Calculated properties

With DFT (r2SCAN), we obtain for a neutral In vacancy (VIn) (next to 1 As and 3 Sb) in In3Ga2As3Sb2 [Cm, No. 8] (30 atoms per supercell) a computed gap between filled and empty levels of 0.000 eV.
Calculations on In4PN3 [P-43m, No. 215] with r2SCAN+D3(BJ) yield a computed gap between filled and empty levels of 0.000 eV.
Calculations on a neutral Si interstitial in Ge3Si5 [Pm] (32-atom cell) with WC yield a computed gap between filled and empty levels of 0.000 eV.
Calculations on a Sn substitutional on Sb (SnSb) in In3P2Sb [P3m1, No. 156] (1 of 4 replaced) with r2SCAN+D3(BJ) (remark: doubtful: the moment doesn't fit the electron count, so bands are partly filled on this k-mesh) yield a computed gap between filled and empty levels of 0.000 eV.
With DFT (r2SCAN), we obtain for Ga6N5P [Cm] a computed gap between filled and empty levels of 0.000 eV.
With hybrid DFT (HSE06), we obtain for a Hg substitutional on Cu (HgCu) in Cu2AlGaO4 [P-3m1, No. 164] (1 of 8 replaced) a computed gap between filled and empty levels of 0.595 eV, a net spin moment of the cell of 0.997 μB and a largest spin moment on one atom of 0.258 μB.
Calculations on a neutral P vacancy in Ga4PAs3 [R3m] (32-atom cell) with DFT (r2SCAN) yield a computed gap between filled and empty levels of 0.000 eV.
With AM05, we obtain for a Ga substitutional on Zn (GaZn) in RbZn4As3 [P4/mmm, No. 123] (6.25% Ga substitution) a computed gap between filled and empty levels of 0.000 eV.
Calculations on a neutral In vacancy (VIn) (site 2 of 4) in In4Ga3AlN8 [P3m1, No. 156] (48 atoms per supercell) with DFT (r2SCAN) yield a computed gap between filled and empty levels of 0.000 eV.
Calculations on In3Ga2As5 [Cm, No. 8] with DFT (PBE) yield a computed gap between filled and empty levels of 0.000 eV.
With DFT (LDA), we obtain for a Ge substitutional on Al (GeAl) in Cu2InAlO4 [P-3m1, No. 164] (1 of 4 replaced) a computed gap between filled and empty levels of 0.000 eV.
With optB88-vdW, we obtain for In2ScAlO4 [P-3m1] a computed gap between filled and empty levels of 0.000 eV.
With HSE03, we obtain for a Cr substitutional on Mo (CrMo) (next to 3 Se and 3 Te) in MoSeTe [P-6m2, No. 187] (25% Cr substitution) (remark: doubtful) a computed gap between filled and empty levels of 0.162 eV.
With MS2, we obtain for Sb substituting for Se (site 2 of 2) in Ge4SSe2Te [Pm] (12.5% Sb) a computed gap between filled and empty levels of 0.000 eV.
Calculations on a neutral Si vacancy (site 2 of 3) in open-framework Si (Si24) [Cmcm] (36-atom cell) with hybrid DFT (HSE06) (remark: doubtful: the moment doesn't fit the electron count, so bands are partly filled on this k-mesh) yield a computed gap between filled and empty levels of 0.000 eV, a net spin moment of the cell of 1.5 μB and a largest spin moment on one atom of 0.182 μB.
With PBEsol+D3(BJ), we obtain for Si substituting for N in LiH2N [Fddd] (12.5% Si) a computed gap between filled and empty levels of 0.782 eV.
Calculations on HgTe [P3m1, No. 156] with AM05 yield a computed gap between filled and empty levels of 0.000 eV.
Calculations on Ga5AlN3P3 [P3m1, No. 156] with PBE+D3(BJ) yield a computed gap between filled and empty levels of 0.000 eV.
Calculations on an Al substitutional on Sn (AlSn) in a sheet of ZnSnBr6 (1 of 4 replaced) with PBE+D3(BJ) yield a computed gap between filled and empty levels of 0.000 eV.
With rev-vdW-DF2, we obtain for Cd5HgS3Te3 [P3m1, No. 156] a computed gap between filled and empty levels of 0.000 eV.
With DFT (PBEsol), we obtain for a Se substitutional on Te (SeTe) (3-fold site) in sylvanite AuAgTe4 (1 of 16 replaced) a computed gap between filled and empty levels of 0.000 eV.
With DFT (LDA), we obtain for a neutral Mo-on-Te antisite (MoTe) (site 4 of 4) in WMo3Te8 [P-6m2, No. 187] (36 atoms per supercell) a computed gap between filled and empty levels of 0.000 eV.
With DFT (PBEsol), we obtain for a neutral Sb vacancy (site 3 of 6) in InGa2Sb3 [P1] (24-atom cell) a computed gap between filled and empty levels of 0.000 eV.
Calculations on Se substituting for N in AlN [F-43m] (1 in 16) with HSEsol yield a computed gap between filled and empty levels of 0.000 eV.
With DFT (PBE), we obtain for In2AlSb2As [P3m1, No. 156] a computed gap between filled and empty levels of 0.000 eV.
With hybrid DFT (HSE06), we obtain for a Bi substitutional on Sn (BiSn) in HfSnS2Se2 [P3m1, No. 156] (1 of 4 replaced) a computed gap between filled and empty levels of 0.000 eV.
With GFN1-xTB (tight binding), we obtain for a neutral O interstitial defect (O_i) in Ge5Si3 [P3m1, No. 156] (48 atoms per supercell) a computed gap between filled and empty levels of 0.184 eV.
Calculations on a Sb substitutional on Sn (SbSn) (next to 3 S and 3 Se) in Sn4S5Se3 [R3m, No. 160] (25% Sb substitution) with PW91 yield a computed gap between filled and empty levels of 0.000 eV.
With HSE06@PBE, we obtain for a neutral H interstitial defect (H_i) in CaS [I4/mmm, No. 139] (biaxially strained by -1.5% in the (001) plane, cell of 32 atoms) a computed gap between filled and empty levels of 1.423 eV, a net spin moment of the cell of 1 μB and a largest spin moment on one atom of 0.145 μB.
Calculations on an As substitutional on S (AsS) in CuIn2PS2 [I-4m2, No. 119] (25% As substitution) with SCAN yield a computed gap between filled and empty levels of 0.000 eV.
Calculations on InGa5As3Sb3 [P3m1, No. 156] with DFT (LDA) yield a computed gap between filled and empty levels of 0.000 eV.
With DFT (LDA), we obtain for Ga2SbAs [Pmm2, No. 25] (biaxial ε_∥ = -0.8% in (100) ∥ {110}_cubic) a computed gap between filled and empty levels of 0.000 eV.